Simulation summary

DFT (PBE) predicts that O substituting for N (site 2 of 2) in β-Si3N4 (space group P63/m) (1 in 24) has a substitutional energy of 1.13 eV.
DFT (r2SCAN) gives the Ag_Mg defect in rhombohedral MgGeN₂ (space group R3̄m) (1 in every 7 substituted) a total magnetic moment per cell of 0.999 μ_B and a largest local magnetic moment (spin contribution) of 0.264 μ_B.